According to r²SCAN+rVV10//rev-vdW-DF2, *TiCl₄ + *H → *TiCl₃ + *HCl on C54-TiSi₂(111), Si-terminated, with 17.6 H/nm² preadsorbed (A = 1.36 nm²) (remark: the same calculation in rev-vdW-DF2 missed its lab check on clean surfaces' barriers; the surface itself rearranges; the layer has a lower arrangement that the search missed; the barrier may be too high, as the path starts above the reactants' lowest state; the layer rearranges into a higher form than its reference, and a lower one may exist; the search may have missed a lower arrangement of the layer; may include a further rebuilding of the surface) has an activation barrier from the separately adsorbed reactants of 2.09 eV.
At the rev-vdW-DF2 level, the reaction Ir(MeCp)* + O* → Ir(cyclo[C(CH2)CHCHCHCH])* + OH* on Ir(100) (remark: this method missed its lab check) shows an activation barrier from the separately adsorbed reactants of 1.02 eV.